First-principles data

| compound | symmetry | functional | result |
|---|---|---|---|
| LaCu2Ag | Cmcm | r2SCAN | occupation n_4d per Ag atom 9.8; barycentre of the filled part of the Ag 4d band referenced to the Fermi energy -5.14 eV |
| sodium silver thorium telluride Na2Ag2ThTe4 | C2/m | HSE06 | theoretical band gap 1.05 eV |
| sodium lithium osmium oxide Na2Li2OsO6 | P-31m | r2SCAN+SOC | valence-band spin-splitting energy 0.00 meV; VB spin-splitting coefficient α 0.00 eV Å; conduction-band spin splitting 0.00 meV; k-linear conduction-band spin-splitting coefficient 0.00 eV Å |
| intermetallic AgAu6Al2 | C2/m | r2SCAN | small-sphere absorption in water over the 400–700 nm range 18 μm²/μm³; small-sphere absorption in water over the 700–1350 nm range 2.3 μm²/μm³ |
| intermetallic Mg2HfIn3 | Cmmm | r2SCAN | enthalpy of formation -0.19 eV/atom |
| strontium tin telluride SrSn2Te4 | Cmcm | r2SCAN+rVV10 | occupation n_5s per Sn atom 1.8; barycentre of the filled part of the Sn 5s band referenced to the Fermi energy -6.63 eV; occupation n_5p per Sn atom 2.0; occupation n_5s per Te atom 1.8; barycentre of the filled part of the Te 5s band referenced to the Fermi energy -11.24 eV; occupation n_5p per Te atom 4.5 |
| Hf5Ge3B | P63/mcm | r2SCAN | CIELAB lightness L* 75; colour parameter a* -3; CIE b* -2; C* value in CIELAB color space 4 |
| K4SiSe4 | P42/nmc | HSE06 | theoretical band gap 3.25 eV |
| Li2MnPoO6 | Pnn2 | r2SCAN shifted to the HSE06 gap | index of refraction for a-polarized light (589 nm) 2.35; refractive index for 589 nm light polarised parallel to the b-axis 2.64; refractive index for 589 nm light polarised parallel to the c-axis 2.51 |
| calcium gold aluminum silicide CaAu4Al8Si | I4/mmm | r2SCAN | DOS(EF) 0.22 per eV per atom |
| RbSrSbS4 | P21/m | r2SCAN+rVV10 | average electron effective mass 0.82 m0 |
| intermetallic SrCaAl | C2/m | r2SCAN | K0 23 GPa |